Calculated properties

PBEsol+DMFT predicts that V(Hf) (q = 0) (site 1 of 2) in Hf₃FePt₁₂ (space group P4/mmm) (simulation box of 32 atoms) has a largest lasting moment of a d shell in the paramagnet of 3.093 μB and a largest instantaneous moment of a d shell of 3.196 μB.
PBEsol+DMFT gives Pd₂Ni₃GeSi₃ (space group Amm2) a largest lasting moment of a d shell in the paramagnet of 0.043 μB, a largest instantaneous moment of a d shell of 0.965 μB and a mass enhancement of the quasiparticles of 1.113.
PBEsol+DMFT predicts that Pd₅PbSb (space group P4/mmm) has a largest lasting moment of a d shell in the paramagnet of 0.027 μB, a largest instantaneous moment of a d shell of 0.685 μB and a mass enhancement of the quasiparticles of 1.028.
PBEsol+DMFT predicts that TaMn₂Al (space group Fm-3m) has a largest lasting moment of a d shell in the paramagnet of 0.899 μB, a largest instantaneous moment of a d shell of 2.074 μB and a mass enhancement of the quasiparticles of 1.999.